DFT results

| Crystal | Space group | System | Theory | Computed band gap [eV] |
|---|---|---|---|---|
| ordered ZnS$_{0.5}$Se$_{0.5}$ | - | 2D form | HSE06 | 0.7 |
| Mg$_{2}$SnBr$_{6}$ | - | 2D form | r2SCAN+rVV10 | 3.2 |
| Mo2SSe3 | - | sheet | PBE0@PBE | 2.7 |
| Y$_{2}$AuAlTe$_{5}$ | P3m1 | +2.4% biaxial strain parallel to (10$\bar{1}$0) | rev-vdW-DF2 | 0.0 |